Relaxed structures from a DFT study of interstitial Ti in Ge4SeS3 (P-1)

They can include metastable forms and reference structures, such as a clean host or a free molecule. Learned potentials proposed many of the starting structures, and made any amorphous part.

A periodic cell (Ge32S24Se8Ti, charge +2, net moment 2 μB), relaxed in HSE06:
65
Lattice="2.3529 -11.3034 -0.0003 -11.5463 -0.0593 -0.0006 -3.515 2.8268 -10.6645" pbc="T T T"
Ge -11.399 1.452 -10.402
Ge -1.184 -7.347 -9.508
Ge -6.682 -7.383 -9.432
Ge -10.33 -4.651 -9.355
Ge -8.079 -1.78 -9.404
S -9.068 -7.749 -9.345
Ge -4.53 -4.548 -9.341
Ge -2.315 -1.645 -9.349
Ge -5.785 1.046 -9.333
S -3.51 -7.815 -9.072
S -12.732 -5.007 -9.101
S -6.886 -4.996 -9.069
S -10.437 -2.243 -9.064
S -4.676 -2.157 -9.051
S -8.182 0.631 -9.062
S -2.654 0.679 -8.895
Ti -12.431 1.905 -7.866
Se -0.624 -7.788 -6.979
S -4.038 -4.973 -7.006
Se -6.392 -7.819 -6.943
S -9.788 -4.984 -6.929
Se -7.577 -2.187 -6.91
Se -1.776 -2.096 -6.887
S -5.45 0.66 -6.921
S -10.851 0.506 -6.82
Ge -3.902 -7.377 -6.699
Ge -7.379 -4.707 -6.702
Ge -1.668 -4.62 -6.72
Ge -10.816 -1.881 -6.689
Ge -5.099 -1.773 -6.699
Ge -8.516 0.969 -6.685
Ge -3.196 0.986 -6.465
Ge -9.853 -7.156 -6.022
Ge -8.772 -1.22 -4.061
Ge -4.148 -9.522 -3.988
Ge -1.953 -6.776 -4.007
Ge -11.042 -3.856 -4.002
Ge -5.24 -3.887 -4.02
Ge -3.02 -1.142 -3.965
Ge -9.841 -9.607 -3.902
Ge -7.602 -6.832 -3.937
Se -10.936 -6.434 -3.762
Se -5.11 -6.415 -3.764
S -1.765 -9.159 -3.689
S -8.659 -3.582 -3.686
S -2.881 -3.528 -3.673
Se -6.318 -0.763 -3.726
S -7.482 -9.216 -3.631
Se -12.068 -0.809 -3.649
S -4.572 -9.184 -1.627
S 1.185 -9.184 -1.553
S -7.98 -6.413 -1.584
S -2.241 -6.351 -1.634
S -5.731 -3.566 -1.634
S 0.028 -3.558 -1.612
S -9.27 -0.668 -1.596
S -3.445 -0.677 -1.571
Ge -6.954 -9.489 -1.278
Ge -1.239 -9.537 -1.307
Ge -4.603 -6.779 -1.255
Ge -8.134 -3.987 -1.34
Ge -2.367 -3.949 -1.315
Ge -5.739 -1.207 -1.347
Ge -10.324 -6.86 -1.16
Ge -0.112 -1.182 -1.171

A periodic cell (Ge32S24Se8Ti, net moment 2 μB), relaxed in HSE06:
65
Lattice="2.3529 -11.3034 -0.0003 -11.5463 -0.0593 -0.0006 -3.515 2.8268 -10.6645" pbc="T T T"
Ge -10.457 -5.316 -9.54
Ge -6.858 -1.536 -9.496
Ge -1.284 -7.376 -9.432
Ge -13.625 -1.842 -9.361
Ge -5.935 0.836 -9.393
Ge -6.664 -7.754 -9.337
Ge -4.403 -4.755 -9.278
Ge -11.339 0.855 -9.319
S -9.093 -7.958 -9.144
S -3.607 -7.598 -9.096
S -12.764 -5.013 -9.093
Ti -8.655 -3.428 -9.141
S -10.686 -2.028 -9.146
S -13.791 0.549 -9.12
S -8.341 1.048 -9.097
S -6.807 -5.045 -9.015
S -4.629 -2.313 -9.007
S -9.645 -4.952 -7.164
S -5.194 0.602 -7.069
Se -0.564 -7.765 -6.994
Se -7.639 -2.158 -6.99
Ge -9.539 -7.476 -6.862
S -3.967 -4.981 -6.902
Se -1.863 -2.088 -6.855
S -11.015 0.689 -6.948
Se -6.366 -7.701 -6.796
Ge -3.803 -7.403 -6.763
Ge -10.838 -1.747 -6.819
Ge -2.806 0.999 -6.8
Ge -7.276 -4.713 -6.672
Ge -1.604 -4.61 -6.693
Ge -5.048 -1.762 -6.669
Ge -8.614 1.03 -6.75
Ge -1.873 -6.815 -4.088
Ge -9.943 -9.537 -3.998
Ge -4.123 -9.494 -4.017
Ge -11.084 -3.878 -3.986
Ge -8.908 -1.115 -3.961
Ge -3.11 -1.059 -3.964
Ge -7.714 -6.749 -3.921
Ge -5.389 -3.825 -3.899
Se -10.945 -6.406 -3.768
S -7.562 -9.158 -3.701
S -1.749 -9.182 -3.691
S -2.993 -3.49 -3.67
Se -12.157 -0.755 -3.74
Se -6.394 -0.715 -3.746
S -8.732 -3.504 -3.611
Se -5.218 -6.336 -3.549
S -2.298 -6.37 -1.688
S -4.621 -9.165 -1.624
S 1.155 -9.149 -1.632
S -8.115 -6.357 -1.584
S -5.801 -3.485 -1.565
S -0.055 -3.513 -1.623
S -9.299 -0.673 -1.603
S -3.499 -0.659 -1.615
Ge -7.029 -9.592 -1.398
Ge -2.382 -3.979 -1.445
Ge -1.235 -9.546 -1.308
Ge -10.486 -6.795 -1.261
Ge -8.172 -3.937 -1.252
Ge -5.869 -1.072 -1.263
Ge -4.578 -6.831 -1.189
Ge -0.15 -1.064 -1.229

A periodic cell (Ge32S24Se8Ti, charge -2), relaxed in HSE06 with forces of up to 0.11 eV/Å left:
65
Lattice="2.3529 -11.3034 -0.0003 -11.5463 -0.0593 -0.0006 -3.515 2.8268 -10.6645" pbc="T T T"
Ge -7.233 -7.572 -10.373
Ge -4.457 -4.093 -10.405
Ge -1.172 -7.321 -9.494
Ge -2.248 -1.682 -9.384
Ge -5.805 1.092 -9.439
Ti -5.412 -6.185 -9.251
Ge -7.783 -2.178 -9.323
Ge -11.504 1.057 -9.349
Ge -10.153 -4.816 -9.233
S -4.61 -2.013 -9.176
S -8.108 0.649 -9.163
S -9.354 -7.891 -9.12
S -3.558 -7.769 -9.105
S -12.76 -5.017 -9.121
S -10.221 -2.39 -9.092
S -7.382 -4.669 -8.954
S -13.861 0.633 -9.049
Se -6.42 -7.583 -7.161
S -4.191 -5.065 -7.213
S -10.899 0.605 -7.045
S -5.171 0.648 -7.034
Se -0.656 -7.764 -6.935
Se -1.73 -2.128 -6.924
Ge -8.536 1.148 -6.89
S -9.966 -5.062 -6.847
Ge -1.803 -4.705 -6.838
Se -7.549 -2.011 -6.79
Ge -10.719 -1.811 -6.761
Ge -9.679 -7.462 -6.716
Ge -5.027 -1.744 -6.737
Ge -2.843 1.037 -6.707
Ge -4.014 -7.32 -6.552
Ge -7.529 -4.629 -6.625
Ge -7.491 -6.88 -3.999
Ge -5.156 -4.012 -4.05
Ge -9.872 -9.538 -3.892
Ge -1.777 -6.786 -3.87
Se -4.916 -6.572 -3.883
Ge -10.925 -3.953 -3.907
Ge -8.733 -1.241 -3.878
Ge -3.063 -1.089 -3.893
Ge -4.082 -9.621 -3.804
S -7.49 -9.295 -3.678
S -2.805 -3.484 -3.686
Se -12.106 -0.759 -3.697
Se -10.835 -6.454 -3.553
S -8.557 -3.632 -3.558
Se -6.268 -0.805 -3.518
S -1.73 -9.161 -3.357
S -5.446 -4.025 -1.685
S -7.478 -6.605 -1.638
S -2.315 -6.186 -1.577
S 0.071 -3.494 -1.573
S -4.719 -9.176 -1.51
S 1.211 -9.125 -1.486
S -9.219 -0.767 -1.548
S -3.453 -0.687 -1.478
Ge -7.093 -9.657 -1.283
Ge -5.038 -6.43 -1.291
Ge -7.817 -4.236 -1.251
Ge -2.342 -3.775 -1.311
Ge -11.575 -1.162 -1.215
Ge -1.087 -9.665 -1.095
Ge -10.267 -6.699 -1.002
Ge -5.877 -1.323 -0.943

A periodic cell (Ge32S24Se8Ti, charge -2, net moment 2 μB), relaxed in HSE06:
65
Lattice="2.3529 -11.3034 -0.0003 -11.5463 -0.0593 -0.0006 -3.515 2.8268 -10.6645" pbc="T T T"
Ge -7.283 -7.539 -10.418
Ge -4.481 -4.059 -10.441
Ge -1.151 -7.317 -9.451
Ge -2.251 -1.695 -9.376
Ge -5.8 1.083 -9.439
Ti -5.411 -6.171 -9.255
Ge -7.803 -2.207 -9.315
Ge -11.479 0.994 -9.349
S -9.3 -7.937 -9.177
Ge -10.156 -4.804 -9.217
S -4.619 -2.012 -9.207
S -8.109 0.69 -9.159
S -12.763 -5.008 -9.092
S -10.25 -2.387 -9.086
S -13.85 0.623 -9.058
S -3.461 -7.82 -9.002
S -7.392 -4.644 -8.916
Se -6.373 -7.621 -7.067
S -4.141 -5.062 -7.125
S -10.892 0.594 -7.038
S -5.143 0.617 -7.04
Se -0.557 -7.793 -6.934
Se -1.743 -2.13 -6.921
Ge -8.516 1.13 -6.872
S -9.938 -5.075 -6.828
Ge -1.791 -4.701 -6.787
Se -7.553 -1.996 -6.779
Ge -10.731 -1.819 -6.762
Ge -5.018 -1.774 -6.756
Ge -9.586 -7.461 -6.734
Ge -2.808 1.004 -6.705
Ge -7.517 -4.592 -6.594
Ge -3.955 -7.336 -6.495
Ge -7.487 -6.875 -4.008
Ge -5.172 -4.006 -4.044
Ge -9.909 -9.527 -3.896
Ge -1.787 -6.76 -3.889
Se -4.924 -6.563 -3.859
Ge -10.92 -3.957 -3.928
Ge -8.751 -1.263 -3.884
Ge -3.094 -1.087 -3.894
Ge -4.108 -9.603 -3.844
S -7.521 -9.297 -3.702
S -2.816 -3.471 -3.698
Se -12.145 -0.744 -3.681
S -8.552 -3.648 -3.56
Se -10.845 -6.451 -3.547
Se -6.295 -0.785 -3.528
S -1.754 -9.148 -3.404
S -5.457 -4.025 -1.669
S -4.779 -9.169 -1.551
S -7.484 -6.609 -1.63
S -2.321 -6.151 -1.599
S 0.067 -3.493 -1.594
S -9.235 -0.779 -1.561
S 1.193 -9.107 -1.504
S -3.479 -0.697 -1.491
Ge -7.125 -9.659 -1.325
Ge -5.066 -6.421 -1.29
Ge -2.346 -3.758 -1.333
Ge -1.079 -9.67 -1.158
Ge -7.823 -4.239 -1.247
Ge -11.575 -1.176 -1.206
Ge -10.287 -6.653 -1.011
Ge -5.902 -1.288 -0.98

A periodic cell (Ge32S24Se8Ti, charge -1, net moment 1 μB), relaxed in HSE06:
65
Lattice="2.3529 -11.3034 -0.0003 -11.5463 -0.0593 -0.0006 -3.515 2.8268 -10.6645" pbc="T T T"
Ge -4.471 -4.059 -10.446
Ge -7.328 -7.474 -10.346
Ge -1.109 -7.357 -9.413
Ge -2.241 -1.735 -9.361
Ge -11.443 0.928 -9.381
Ge -5.718 1.025 -9.385
Ge -7.852 -2.083 -9.315
S -9.302 -7.985 -9.194
Ti -5.329 -6.194 -9.22
Ge -10.221 -4.798 -9.23
S -4.625 -2.017 -9.219
S -12.741 -5.037 -9.068
S -10.282 -2.376 -9.073
S -13.813 0.586 -9.068
S -8.046 0.625 -9.128
S -3.416 -7.869 -8.95
S -7.339 -4.693 -8.994
Se -6.347 -7.673 -7.076
S -4.106 -5.101 -7.12
S -10.876 0.576 -7.06
S -5.11 0.573 -7.021
Se -0.534 -7.818 -6.918
S -9.913 -5.096 -6.864
Se -1.753 -2.145 -6.89
Ge -1.764 -4.719 -6.76
Se -7.547 -2.05 -6.788
Ge -5.01 -1.836 -6.782
Ge -8.497 1.087 -6.845
Ge -9.571 -7.475 -6.722
Ge -7.481 -4.653 -6.686
Ge -10.734 -1.829 -6.739
Ge -2.765 0.969 -6.719
Ge -3.933 -7.367 -6.484
Ge -7.524 -6.852 -4.001
Ge -10.977 -3.95 -3.957
Ge -5.234 -3.912 -4.013
Ge -3.042 -1.097 -3.968
Ge -9.894 -9.526 -3.907
Ge -1.826 -6.749 -3.88
Ge -8.795 -1.253 -3.88
Ge -4.106 -9.552 -3.797
Se -4.979 -6.459 -3.836
S -7.508 -9.277 -3.688
S -2.864 -3.479 -3.681
Se -12.108 -0.748 -3.686
Se -10.885 -6.444 -3.585
S -8.61 -3.649 -3.568
Se -6.303 -0.759 -3.564
S -1.761 -9.137 -3.386
S -7.492 -6.588 -1.622
S -2.341 -6.154 -1.586
S -5.613 -3.784 -1.623
S 0.04 -3.511 -1.606
S -9.232 -0.76 -1.557
S -4.805 -9.08 -1.496
S 1.204 -9.079 -1.517
S -3.424 -0.702 -1.538
Ge -7.17 -9.636 -1.31
Ge -5.067 -6.415 -1.273
Ge -2.362 -3.757 -1.319
Ge -1.05 -9.658 -1.156
Ge -7.992 -4.261 -1.248
Ge -11.572 -1.189 -1.202
Ge -10.326 -6.597 -1.079
Ge -5.765 -1.224 -1.116

A periodic cell (Ge32S24Se8Ti, charge +1, net moment 3 μB), relaxed in HSE06:
65
Lattice="2.3529 -11.3034 -0.0003 -11.5463 -0.0593 -0.0006 -3.515 2.8268 -10.6645" pbc="T T T"
Ge -11.496 1.004 -9.598
Ge -6.813 -7.362 -9.452
Ge -1.218 -7.281 -9.431
Ge -4.571 -4.587 -9.354
Ge -2.284 -1.867 -9.433
Ge -8.072 -1.725 -9.405
Ge -5.754 1.116 -9.356
Ge -10.317 -4.481 -9.291
S -9.264 -7.827 -9.192
S -13.891 0.571 -9.191
S -12.699 -4.947 -9.051
S -4.659 -2.179 -9.062
S -10.475 -1.998 -9.095
S -8.102 0.689 -9.053
S -3.544 -7.778 -9.047
S -6.952 -4.974 -9.04
S -10.957 0.666 -7.06
S -9.803 -5.014 -6.975
S -4.016 -4.976 -6.996
S -5.239 0.689 -7.019
Se -6.418 -7.775 -6.945
Se -0.66 -7.714 -6.947
Se -7.561 -2.136 -6.921
Se -1.802 -2.049 -6.928
Ge -9.716 -7.376 -6.746
Ge -3.913 -7.364 -6.656
Ge -7.397 -4.662 -6.67
Ge -1.661 -4.576 -6.666
Ge -10.833 -1.747 -6.705
Ge -5.046 -1.738 -6.701
Ge -8.552 1.023 -6.677
Ge -2.914 1.093 -6.739
Ge -9.647 -9.777 -4.876
Ge -7.717 -6.862 -3.969
Ge -11.012 -3.954 -4.011
Ge -5.278 -3.869 -3.98
Ge -4.211 -9.522 -3.884
Ge -1.94 -6.739 -3.948
Ge -8.813 -1.268 -3.883
Ge -3.033 -1.021 -3.931
S -7.597 -9.284 -3.799
Se -5.187 -6.412 -3.754
Se -12.05 -0.727 -3.771
Se -10.956 -6.48 -3.744
S -8.634 -3.67 -3.688
S -2.906 -3.447 -3.67
Se -6.306 -0.746 -3.731
S -1.839 -9.128 -3.619
Ti -8.548 -10.51 -1.856
S -8.053 -6.468 -1.594
S -2.323 -6.269 -1.589
S 0.009 -3.67 -1.567
S -5.75 -3.551 -1.615
S -3.441 -0.656 -1.571
S 1.058 -9.064 -1.544
S -9.104 -0.969 -1.481
S -4.551 -9.072 -1.444
Ge -1.274 -9.555 -1.267
Ge -4.674 -6.663 -1.261
Ge -8.133 -4.038 -1.338
Ge -2.433 -3.875 -1.33
Ge -5.802 -1.13 -1.277
Ge -10.443 -6.77 -1.231
Ge -11.327 -1.592 -0.728
Ge -6.637 -9.326 -0.42

A periodic cell (Ge32S24Se8Ti, charge +4), relaxed in DD-RSH-CAM with forces of up to 0.11 eV/Å left:
65
Lattice="2.3529 -11.3034 -0.0003 -11.5463 -0.0593 -0.0006 -3.515 2.8268 -10.6645" pbc="T T T"
Ge -1.463 -7.632 -10.227
Ge -10.132 -4.091 -10.245
Ge -6.792 -7.403 -9.421
Ge -7.871 -1.738 -9.359
Ge -2.327 -1.698 -9.351
Ge -11.455 0.908 -9.36
Ge -4.581 -4.55 -9.299
Ge -5.635 0.909 -9.306
S -3.491 -7.98 -9.201
S -12.793 -5.015 -9.173
S -10.284 -2.052 -9.224
Ti -10.877 -6.419 -9.054
S -6.947 -5 -9.08
S -13.855 0.64 -9.089
S -9.139 -7.966 -9.037
S -4.673 -2.147 -9.003
S -8.004 0.622 -9.049
S -9.899 -5.185 -7.164
Se -0.529 -7.61 -7.085
S -4.054 -5.006 -6.998
S -10.874 0.539 -7.008
Se -6.294 -7.833 -6.945
Se -7.547 -2.198 -6.87
Se -1.756 -2.057 -6.92
S -5.114 0.674 -6.95
Ge -7.505 -4.766 -6.75
Ge -10.751 -1.874 -6.754
Ge -3.772 -7.404 -6.748
Ge -1.695 -4.584 -6.728
Ge -8.509 0.94 -6.703
Ge -2.733 1.105 -6.735
Ge -5.009 -1.745 -6.617
Ge -9.944 -7.188 -5.862
Ge -8.758 -1.21 -4.073
Ge -4.042 -9.574 -4.048
Ge -5.319 -3.834 -3.98
Ge -3.112 -1.064 -3.977
Ge -1.933 -6.745 -3.921
Ge -11.076 -3.869 -3.898
Ge -9.807 -9.556 -3.792
Ge -7.621 -6.845 -3.808
Se -5.137 -6.423 -3.692
S -2.946 -3.465 -3.677
Se -12.09 -0.755 -3.699
Se -6.281 -0.782 -3.719
S -1.707 -9.132 -3.605
S -8.686 -3.597 -3.608
Se -10.983 -6.381 -3.526
S -7.458 -9.21 -3.38
S -4.521 -9.222 -1.566
S -5.742 -3.546 -1.605
S -9.179 -0.772 -1.587
S -3.447 -0.693 -1.597
S -2.372 -6.275 -1.514
S -0.059 -3.435 -1.496
S 1.133 -9.204 -1.404
S -8.032 -6.302 -1.39
Ge -4.608 -6.852 -1.329
Ge -2.539 -3.787 -1.296
Ge -11.507 -1.18 -1.339
Ge -6.785 -9.756 -1.167
Ge -1.336 -9.623 -1.232
Ge -8.126 -3.781 -1.246
Ge -5.786 -1.151 -1.201
Ge 1.224 -6.818 -0.606

A periodic cell (Ge32S24Se8Ti, charge +3, net moment 1 μB), relaxed in DD-RSH-CAM:
65
Lattice="2.3529 -11.3034 -0.0003 -11.5463 -0.0593 -0.0006 -3.515 2.8268 -10.6645" pbc="T T T"
Ge -1.503 -7.534 -10.166
Ge -10.12 -4.087 -10.242
Ge -6.782 -7.445 -9.442
Ge -7.87 -1.742 -9.367
Ge -4.613 -4.557 -9.299
Ge -2.321 -1.695 -9.344
Ge -11.426 0.915 -9.349
Ge -5.634 0.935 -9.31
S -3.542 -7.957 -9.189
S -12.874 -5.02 -9.195
S -10.282 -2.039 -9.229
S -6.975 -5.026 -9.086
S -13.84 0.634 -9.083
S -9.069 -8.013 -9.032
Ti -10.833 -6.415 -9.012
S -4.671 -2.142 -9.006
S -8.001 0.617 -9.046
S -9.888 -5.147 -7.088
Se -0.529 -7.67 -7.034
S -4.099 -5.002 -6.994
S -10.87 0.519 -6.993
S -5.115 0.677 -6.954
Se -6.307 -7.841 -6.943
Se -7.542 -2.197 -6.875
Se -1.747 -2.09 -6.923
Ge -1.724 -4.624 -6.777
Ge -10.741 -1.892 -6.755
Ge -3.804 -7.404 -6.739
Ge -7.497 -4.771 -6.744
Ge -8.511 0.936 -6.694
Ge -2.722 1.087 -6.721
Ge -5.012 -1.738 -6.623
Ge -9.931 -7.201 -5.859
Ge -4.035 -9.565 -4.051
Ge -1.919 -6.745 -3.955
Ge -5.316 -3.828 -3.971
Ge -8.772 -1.204 -4.047
Ge -3.099 -1.063 -3.974
Ge -11.066 -3.877 -3.919
Ge -9.806 -9.573 -3.806
Ge -7.629 -6.839 -3.807
Se -5.142 -6.414 -3.698
S -2.943 -3.466 -3.67
Se -12.087 -0.769 -3.719
Se -6.286 -0.774 -3.716
S -1.7 -9.135 -3.631
S -8.679 -3.592 -3.609
Se -10.977 -6.384 -3.548
S -7.458 -9.207 -3.422
S -4.509 -9.216 -1.59
S -5.742 -3.533 -1.597
S -9.19 -0.775 -1.596
S -3.444 -0.68 -1.594
S -2.357 -6.277 -1.537
S -0.052 -3.453 -1.525
S 1.132 -9.188 -1.42
S -8.027 -6.295 -1.387
Ge -4.597 -6.842 -1.334
Ge -2.507 -3.798 -1.297
Ge -11.543 -1.174 -1.317
Ge -6.787 -9.75 -1.192
Ge -1.328 -9.599 -1.248
Ge -8.127 -3.776 -1.238
Ge -5.779 -1.137 -1.196
Ge 1.224 -6.787 -0.567

A periodic cell (Ge32S24Se8Ti, charge +2), relaxed in DD-RSH-CAM with forces of up to 0.11 eV/Å left:
65
Lattice="2.3529 -11.3034 -0.0003 -11.5463 -0.0593 -0.0006 -3.515 2.8268 -10.6645" pbc="T T T"
Ge -11.57 1.198 -10.62
Ge -1.215 -7.35 -9.68
Ge -6.71 -7.434 -9.413
Ge -8.081 -1.795 -9.427
Ge -2.332 -1.74 -9.365
Ge -10.288 -4.681 -9.316
Ge -4.526 -4.598 -9.33
Ge -5.785 1.027 -9.331
S -9.102 -7.661 -9.217
S -3.506 -7.833 -9.087
S -12.709 -5.042 -9.116
S -6.879 -5.039 -9.069
S -10.44 -2.233 -9.098
S -8.201 0.631 -9.105
S -4.674 -2.208 -9.038
S -2.703 0.559 -8.788
Ti -12.426 1.832 -8.278
Se -0.427 -7.946 -7.109
S -4.016 -5.012 -6.985
Se -6.342 -7.833 -6.906
S -9.802 -4.939 -6.886
Se -7.568 -2.203 -6.911
Se -1.759 -2.186 -6.91
S -11.015 0.637 -6.939
S -5.503 0.673 -6.898
Ge -3.843 -7.407 -6.692
Ge -7.386 -4.714 -6.693
Ge -1.642 -4.71 -6.719
Ge -10.837 -1.831 -6.742
Ge -5.108 -1.761 -6.668
Ge -8.573 0.975 -6.732
Ge -3.211 0.929 -6.329
Ge -9.796 -7.162 -5.967
Ge -8.728 -1.189 -4.055
Ge -5.222 -3.872 -3.993
Ge -9.81 -9.562 -3.892
Ge -4.127 -9.578 -3.946
Ge -7.587 -6.796 -3.882
Ge -1.949 -6.789 -3.938
Ge -11.028 -3.83 -3.939
Ge -2.994 -1.132 -3.928
Se -11.999 -0.777 -3.778
S -1.745 -9.185 -3.651
Se -10.943 -6.394 -3.703
Se -5.092 -6.408 -3.739
S -2.856 -3.545 -3.67
S -7.46 -9.189 -3.613
S -8.625 -3.56 -3.626
Se -6.276 -0.794 -3.611
S -4.56 -9.196 -1.586
S -2.242 -6.35 -1.581
S -5.693 -3.594 -1.576
S -0.004 -3.5 -1.576
S -3.173 -0.725 -1.572
S -9.343 -0.63 -1.643
S 1.238 -9.166 -1.514
S -7.952 -6.427 -1.517
Ge -1.166 -9.658 -1.272
Ge -6.937 -9.465 -1.251
Ge -8.034 -3.961 -1.332
Ge -2.395 -3.934 -1.305
Ge -0.256 -1.103 -1.287
Ge -4.603 -6.784 -1.219
Ge -10.298 -6.827 -1.094
Ge -5.705 -1.214 -1.122

A periodic cell (Ge32S24Se8Ti, charge +1, net moment 1 μB), relaxed in DD-RSH-CAM:
65
Lattice="2.3529 -11.3034 -0.0003 -11.5463 -0.0593 -0.0006 -3.515 2.8268 -10.6645" pbc="T T T"
Ge -1.193 -7.217 -9.475
Ge -11.299 0.739 -9.499
Ge -6.793 -7.374 -9.448
Ge -4.576 -4.584 -9.375
Ge -2.309 -1.92 -9.406
Ge -8.338 -1.73 -9.436
Ge -5.772 1.096 -9.403
Ge -10.131 -4.435 -9.298
S -9.185 -7.852 -9.195
S -13.797 0.495 -9.221
S -3.476 -7.777 -9.085
S -12.598 -4.94 -9.079
S -4.705 -2.184 -9.074
S -10.756 -1.646 -9.13
S -8.133 0.728 -9.058
S -6.932 -4.98 -9.031
Se -0.588 -7.76 -7.084
S -5.213 0.684 -7.065
S -9.734 -5.138 -7.02
S -3.957 -4.989 -7.022
Se -6.366 -7.758 -6.925
Ge -9.602 -7.48 -6.855
Se -7.689 -2.133 -6.945
Se -1.881 -2.06 -6.892
S -10.934 0.703 -6.939
Ge -2.88 1.037 -6.825
Ge -3.851 -7.363 -6.667
Ge -7.393 -4.655 -6.658
Ge -1.606 -4.59 -6.695
Ge -10.887 -1.741 -6.73
Ge -5.139 -1.745 -6.723
Ge -8.503 1.033 -6.66
Ge -9.686 -9.748 -4.798
Ge -11.047 -3.974 -4.017
Ge -5.261 -3.862 -4.003
Ge -8.863 -1.267 -3.95
Ge -7.731 -6.821 -3.938
Ge -1.95 -6.748 -3.942
Ge -3.021 -1.028 -3.914
Ge -4.268 -9.517 -3.83
Se -10.957 -6.502 -3.752
Se -5.183 -6.413 -3.787
S -7.631 -9.263 -3.681
S -8.655 -3.672 -3.723
S -2.887 -3.454 -3.658
Se -12.039 -0.712 -3.674
Se -6.348 -0.741 -3.739
S -1.887 -9.132 -3.607
Ti -8.515 -10.44 -1.726
S 1.032 -9.081 -1.602
S -8.054 -6.411 -1.571
S -2.316 -6.271 -1.589
S 0.009 -3.705 -1.559
S -5.765 -3.543 -1.631
S -9.162 -0.924 -1.553
S -3.476 -0.663 -1.564
S -4.526 -9.055 -1.394
Ge -8.146 -3.987 -1.379
Ge -1.31 -9.572 -1.25
Ge -4.674 -6.649 -1.28
Ge -2.434 -3.886 -1.311
Ge -5.855 -1.119 -1.267
Ge -10.445 -6.769 -1.221
Ge -11.3 -1.632 -0.692
Ge -6.582 -9.273 -0.25

A periodic cell (Ge32S24Se8Ti), relaxed in DD-RSH-CAM:
65
Lattice="2.3529 -11.3034 -0.0003 -11.5463 -0.0593 -0.0006 -3.515 2.8268 -10.6645" pbc="T T T"
Ge -10.324 -5.891 -9.745
Ge -12.574 -7.14 -9.461
Ge -2.355 -1.65 -9.467
Ge -6.981 -1.715 -9.409
Ge -6.071 0.74 -9.386
Ge -11.587 1.039 -9.402
Ge -6.394 -7.749 -9.3
Ge -4.1 -5.03 -9.28
S -10.428 -2.195 -9.212
S -13.999 0.711 -9.152
S -3.82 -7.594 -9.113
S -1.616 -4.785 -9.13
Ti -8.738 -3.783 -9.093
S -8.425 1.045 -9.107
S -9.105 -7.831 -9.001
S -6.82 -5.087 -8.961
S -4.657 -2.374 -8.981
S -5.306 0.603 -7.052
S -11.121 0.66 -7.053
Se -0.669 -7.613 -6.989
S -9.603 -4.937 -7.021
Se -7.59 -2.212 -6.961
Se -1.859 -2.009 -6.978
Ge -10.843 -1.765 -6.913
Ge -3.856 -7.447 -6.752
S -4.047 -5.021 -6.829
Ge -8.743 0.992 -6.758
Ge -2.936 1.129 -6.807
Se -6.452 -7.746 -6.734
Ge -9.629 -7.381 -6.691
Ge -1.686 -4.554 -6.747
Ge -5.021 -1.78 -6.659
Ge -7.242 -4.783 -6.612
Ge -3.998 -9.531 -4.186
Ge -1.891 -6.763 -4.086
Ge -9.908 -9.512 -3.986
Ge -11.06 -3.81 -3.967
Ge -8.853 -1.138 -3.974
Ge -3.088 -1.05 -4.008
Ge -7.675 -6.71 -3.852
Ge -5.373 -3.83 -3.882
S -1.644 -9.16 -3.775
Se -10.961 -6.338 -3.766
Se -6.333 -0.755 -3.784
Se -12.125 -0.72 -3.757
S -2.968 -3.476 -3.717
S -7.492 -9.136 -3.617
Se -5.198 -6.341 -3.456
S -8.702 -3.499 -3.544
S -4.412 -9.222 -1.757
S -2.27 -6.357 -1.665
S 1.177 -9.097 -1.647
S -0.068 -3.433 -1.601
S -9.233 -0.647 -1.58
S -3.464 -0.648 -1.641
Ge -6.71 -9.633 -1.489
S -8.122 -6.36 -1.53
S -5.762 -3.476 -1.536
Ge -1.209 -9.525 -1.37
Ge -2.412 -3.921 -1.441
Ge -5.842 -1.056 -1.263
Ge 1.046 -6.677 -1.248
Ge -8.129 -3.948 -1.167
Ge -0.173 -0.974 -1.2
Ge -4.507 -6.901 -1.101

A periodic cell (Ge32S24Se8Ti, charge -1, net moment 1 μB), relaxed in DD-RSH-CAM:
65
Lattice="2.3529 -11.3034 -0.0003 -11.5463 -0.0593 -0.0006 -3.515 2.8268 -10.6645" pbc="T T T"
Ge -7.293 -7.582 -10.408
Ge -4.446 -4.02 -10.425
Ge -1.157 -7.328 -9.497
Ge -2.238 -1.708 -9.378
Ge -5.774 1.037 -9.427
Ge -7.869 -2.051 -9.333
Ge -11.449 0.96 -9.346
S -9.282 -7.96 -9.182
Ti -5.403 -6.144 -9.173
Ge -10.203 -4.772 -9.24
S -4.618 -2.002 -9.2
S -12.748 -5.005 -9.112
S -10.288 -2.353 -9.077
S -13.827 0.608 -9.066
S -8.101 0.612 -9.147
S -3.487 -7.841 -9.003
S -7.301 -4.686 -8.946
Se -6.372 -7.656 -7.053
S -4.16 -5.082 -7.126
Se -0.568 -7.784 -6.965
S -10.888 0.588 -7.013
S -5.148 0.61 -7.038
S -9.926 -5.064 -6.864
Se -1.766 -2.126 -6.9
Ge -1.788 -4.693 -6.796
Se -7.567 -2.034 -6.797
Ge -8.512 1.085 -6.839
Ge -9.598 -7.45 -6.724
Ge -10.742 -1.825 -6.723
Ge -5.031 -1.789 -6.734
Ge -2.803 1.01 -6.72
Ge -7.502 -4.631 -6.624
Ge -3.965 -7.35 -6.435
Ge -7.496 -6.872 -4.005
Ge -5.186 -3.986 -4.022
Ge -9.893 -9.533 -3.907
Ge -1.794 -6.745 -3.87
Se -4.928 -6.548 -3.864
Ge -10.925 -3.951 -3.945
Ge -8.773 -1.252 -3.897
Ge -3.083 -1.089 -3.907
Ge -4.113 -9.569 -3.82
S -7.506 -9.293 -3.69
S -2.823 -3.477 -3.687
Se -12.133 -0.751 -3.67
Se -10.841 -6.451 -3.579
S -8.555 -3.639 -3.575
Se -6.302 -0.765 -3.575
S -1.744 -9.139 -3.433
S -7.492 -6.608 -1.626
S -2.333 -6.16 -1.564
S -5.47 -4.016 -1.646
S 0.072 -3.515 -1.596
S -9.218 -0.779 -1.56
S -4.761 -9.152 -1.517
S 1.188 -9.092 -1.497
S -3.496 -0.676 -1.486
Ge -7.115 -9.662 -1.31
Ge -5.061 -6.425 -1.265
Ge -7.857 -4.229 -1.256
Ge -2.339 -3.757 -1.326
Ge -1.08 -9.642 -1.198
Ge -11.557 -1.192 -1.195
Ge -5.908 -1.301 -1.067
Ge -10.261 -6.617 -1.05
